DFT results

Formula	Space group	Functional	Bulk modulus [GPa]
CaFAt	#129	rVV10	28